DFT results

## YAl (Cmcm), (001) surface, 11.0 Å film
LDA results
remark: doubtful: it includes the strain energy of another functional's geometry
γ_surf: 1.32 J m⁻²

## orthorhombic ScPd4Au (Cmmm, no. 65)
r²SCAN results
density of states within about 0.2 eV of the Fermi energy: 0.344 states/eV per atom

## Ti5In3 (Cmmm), neutral In interstitial, 32-atom cell, In-rich
MACE-MPA-0 (machine-learned potential) results
energy of formation: 3.06 eV

## rhombohedral VP2S6 (R3, no. 146)
PET-OMat-S+D3(BJ) (machine-learned potential) results
C44: 12.67 GPa
isotropic Poisson ratio (VRH): 0.151